First-principles data

electron-impact fragmentation of ZrOI2 gas into the cation ZrOI⁺ and the atomic anion I⁻ | r2SCAN-D4//ωB97X-D3(BJ) (remark: not checked against measurements) | 0 K thermochemical threshold energy 7.67 eV
amorphous InGaZnO4 surface bearing 6.9 OH groups per nm², reaction O-H* + HfCl4 → O-HfCl3* + HCl at a full inhibitor layer of (dimethylamino)trimethylsilane (bound by SiMe3(NMe2) + H* → SiC3H9* + C2H7N; 3.4 per nm²), 1.16 nm² cell | ωB97M-V//r2SCAN+rVV10 (remark: not checked against measurements; a product has no bond to the surface, and might desorb; a surface atom is drawn up, over an unknown barrier; one patch of a glass that a learned potential made; the slab has a lower form) | ΔE, separated reactants → separated products 1.10 eV